Q: What does r²SCAN+rVV10 give for a freestanding HfO2 membrane with (011) faces and 8 cation layers, derived from the polar oIII polymorph (Pca2_1) (polar axis along c, 1×2 cell, F⁻ adsorption on the positive face and F-for-O substitution on the negative face, 1 of each per 74 Å² cell) (remark: not checked against measurements; includes the effect of the field from its faces' net charge; rough, as the bare film leaves this phase)?
A: The reaction energy ΔE_r of the bare film with HF, releasing H2O, per pair of charges placed on the faces (negative if exothermic) is -1.355 eV.

Task: estimate the one-shot HSE06 on r²SCAN+rVV10 orbitals and geometries result for a substrate-free Hf0.5Zr0.5O2 film 8 cation layers thick, cut parallel to the (100) plane of the tetragonal P42/nmc crystal (3.6 x 3.6 x 5.2 Å reference cell for hkl, interleaved Hf and Zr planes, top and bottom surfaces each with 5 H2O adsorbed per 37 Å² cell) (remark: the same calculation in r2SCAN+rVV10 missed its lab check; rough, as the bare film leaves this phase).
Answer: total-energy change on adsorption per H2O added to the pristine slab (negative if stabilizing) -0.819 eV

Task: estimate the one-shot HSE06 on r²SCAN+rVV10 orbitals and geometries result for free-standing ZrO2(111) (cubic P-43m parent phase, thickness of 5 cation layers) (each surface carrying 1 added HF per 45 Å²) (remark: not checked against measurements; the film left that phase as it relaxed, and what it became depends on the search; the bare film was held to its symmetry).
Answer: total-energy change on adsorption per HF added to the pristine slab (negative if stabilizing) -2.307 eV

Q: What does LDA on r²SCAN+rVV10 geometries give for a free-standing (0001) film of 2 cation layers cut from wurtzite (P63mc) AlN (2×2 cell, with 3 × (OH⁻ added on the positive face and H⁺ added on the negative face) per 33 Å² cell, faces named by its polarization as cut) (remark: not checked against measurements; the film left that phase as it relaxed, and what it became depends on the search; the phase may yet survive in DFT; rough, as the bare film leaves this phase)?
A: The H2O adsorption energy per pair of charges placed on the faces, relative to the clean slab (negative if exothermic) is -2.514 eV.

Q: What does r²SCAN+rVV10 give for a freestanding MgO thin film with (100) surfaces and 8 cation layers derived from the Fm-3m rocksalt structure (2 by 2 cell, each surface having taken up 1 NH3 for every 35 Å²)?
A: The total-energy change on adsorption per NH3 added to the pristine slab (negative if stabilizing) is -0.608 eV.